compound & symmetry & system & method & remark & result \\
\hline
orthorhombic zinc titanium oxide (ZnTiO3) & Cmc21 & - & HSE06+BSE & - & lowest direct exciton binding energy 0.639 eV; lowest dipole-allowed exciton energy 3.784 eV; RI at 589 nm (incl. excitons) 2.361 \\
orthorhombic barium strontium copper oxide (BaSrCu3O5) & Amm2 & under biaxial strain of -3% in the (001) plane & MACE-MPA-0 (machine-learned potential) & - & V/N 14.8 Å³ per atom \\
MgV2O6 & C2/m & - & r²SCAN & - & lowest zone-center optical phonon frequency (negative if imaginary) 107.0 cm-1; average high-frequency dielectric constant 3.885; long-wavelength refractive index n∞ averaged over polarisation directions 1.971 \\
Pd2GeSi & Pmc21 & - & MACE-MPA-0 (machine-learned potential) & - & lowest zone-center optical phonon frequency (negative if imaginary) 78.52 cm-1 \\
RbVCl6 & F-43m & on the lattice of KVCl6 & HSE & - & average nearest-neighbor distance 2.403 Å; mean distance d_avg of the 12 nearest atoms from the Rb site 3.502 Å \\
tetragonal B2NP & P-4m2 & under biaxial strain of +0.8% in the (001) plane & rev-vdW-DF2 & - & calculated energy gap 0.51 eV \\
tetragonal intermetallic Sr3CdIn2 & P4/mmm & - & GGA-PBEsol & without LO-TO splitting & highest Γ-point phonon frequency 114 cm-1 \\
AlAsSiSe & P3m1 & - & LDA & - & calculated minimum direct band gap 1.260 eV \\
orthorhombic InSbSe3 & Cmc21 & +1.5% axial strain in the [100] direction & MACE-MPA-0+D3(BJ) (machine-learned potential) & - & V/N 26.3 Å³ per atom \\
rhombohedral rubidium lithium bromide (RbLiBr2) & R-3m & - & HSE & - & calculated minimum direct band gap 5.291 eV \\
cubic intermetallic ZrNi4In & F-43m & - & MACE-MPA-0 (machine-learned potential) & - & heat of formation -0.38 eV atom⁻¹ \\
trigonal intermetallic BaLaZn3In & P3m1 & - & HSE & - & bulk elastic modulus 39 GPa \\